| Crystal | Symmetry | Functional | Result |
|---|---|---|---|
| NiRhCm2O6 | P21/c, monoclinic | r2SCAN+U | site moments (Ni) 1.65 μB; site moments (Rh) -0.30 μB; site moments (Cm) 6.30 μB |
| Co4MnZn | C2/m, monoclinic | r²SCAN | site moments (Mn) 3.44 μB; site moments (Zn) -0.07 μB |
| Al2MnPd8 | Immm, orthorhombic | r²SCAN | site moments (Mn) 4.14 μB |
| HfNi4Rh | F-43m, cubic | r²SCAN | site moments (Hf) -0.13 μB; site moments (Ni) 0.47 μB; site moments (Rh) 0.45 μB |
| BaBr8Cu2Mn | C2/m, monoclinic | r2SCAN+U+rVV10 | site moments (Cu) -0.47 μB; site moments (Mn) 4.40 μB |
| CeP2Se6Tl | P21/c, monoclinic | r2SCAN+rVV10 | site moments (Ce) 1.01 μB |
| B2ClEuO4 | P-1, triclinic | r²SCAN | site moments (Eu) 6.01 μB; site moments (Cl) -0.11 μB |
| FeNbSn | F-43m, cubic | r²SCAN | site moments (Nb) -0.55 μB; site moments (Fe) 1.79 μB |
| FN2Na2 | R-3m, rhombohedral | r²SCAN | site moments (N) 0.05 μB |
| Ce3Cs4Se8U | R-3m, rhombohedral | r2SCAN+rVV10 | site moments (Ce) 1.03 μB; site moments (U) 2.70 μB |
| Ti5MnRu4 | P4/mmm | r²SCAN | site moments (Mn) 1.60 μB |
| CeCl2LaO2 | P4mm, tetragonal | r2SCAN+U | site moments (Ce) 0.94 μB |
| La3O8PuRb4 | R-3m, rhombohedral | r²SCAN | site moments (Pu) 4.41 μB |
| Ca2Ni9Zr | R-3m, rhombohedral | r²SCAN | site moments (Ca) -0.04 μB; site moments (Zr) -0.12 μB |
| Ni2Pt8Zn | C2/m, monoclinic | r²SCAN | site moments (Ni) 1.07 μB |
| AuCNbTi2 | P4/mmm, tetragonal | r²SCAN | site moments (Ti) 0.19 μB; site moments (Nb) 0.19 μB; site moments (Au) 0.04 μB; site moments (C) -0.03 μB |